First-principles data

With PBEsol, we obtain for Si a mass per unit volume of 2.327 g cm⁻³, a mean nearest-neighbor separation of 2.352 Å, a unit cell dimension a of 5.432 Å and a mean bond length between the Si site and its 4 nearest neighbours of 2.352 Å. When it is measured, the density is 2329 kg/m³, or 2.329 g/cm³ (diamond cubic, 298 K) and a = 5.43 Å (298 K).
Calculations on Al3 N2 P1 in I4̄m2 with PBEsol yield a mass per unit volume of 2.941 g cm⁻³, a mean nearest-neighbor separation of 2.000 Å, a unit cell dimension a of 3.384 Å, a cell length c of 13.80 Å and a mean bond length between the N site and its 4 nearest neighbours of 1.949 Å.